- tetragonal intermetallic MgRh5In4 (space group P4/mmm, #123): r2SCAN meta-GGA shear modulus 74.8 GPa, Young's modulus 194 GPa, Poisson ratio 0.30, density 10.3 g/cm³, hydrostatic bulk modulus 161 GPa, universal anisotropy index 0.25
- tetragonal intermetallic La5ScMg4 (space group P4/mmm, #123): r2SCAN meta-GGA shear modulus 19.5 GPa, Young's modulus 49.1 GPa, Poisson ratio 0.26, density 4.40 g/cm³, hydrostatic bulk modulus 34.4 GPa, universal anisotropy index 3.2
- monoclinic intermetallic Ca2PtGa (space group P2_1/m, #11): r2SCAN meta-GGA shear modulus 18.9 GPa, Young's modulus 50.3 GPa, Poisson ratio 0.33, density 5.75 g/cm³, hydrostatic bulk modulus 49.2 GPa, universal anisotropy index 0.29
- cubic CuMn2Se4 (copper manganese selenide) (space group Fd-3m, #227): r2SCAN meta-GGA shear modulus 24.6 GPa, Young's modulus 66.3 GPa, Poisson ratio 0.35, density 5.69 g/cm³, hydrostatic bulk modulus 71.7 GPa, universal anisotropy index 0.50
- trigonal SrLa2As3 (strontium lanthanum arsenide) (space group P-3m1, #164): r²SCAN+rVV10 shear modulus 25.0 GPa, Young's modulus 65.6 GPa, Poisson ratio 0.31, density 5.43 g/cm³, hydrostatic bulk modulus 58.4 GPa, universal anisotropy index 1.7
- Ca2NbN3 (space group C2/c): r2SCAN meta-GGA shear modulus 89.4 GPa, Young's modulus 215 GPa, Poisson ratio 0.21, density 4.35 g/cm³, hydrostatic bulk modulus 105 GPa, universal anisotropy index 1.2
- hexagonal intermetallic Sr2RuGa3 (space group P6_3/mmc, #194): r2SCAN meta-GGA shear modulus 37.0 GPa, Young's modulus 90.9 GPa, Poisson ratio 0.23, density 6.21 g/cm³, hydrostatic bulk modulus 51.5 GPa, universal anisotropy index 0.58
- tetragonal CaPd2O4 (calcium palladium oxide) (space group I4_1/a, #88): r2SCAN meta-GGA shear modulus 34.9 GPa, Young's modulus 94.4 GPa, Poisson ratio 0.35, density 6.19 g/cm³, hydrostatic bulk modulus 104 GPa, universal anisotropy index 7.0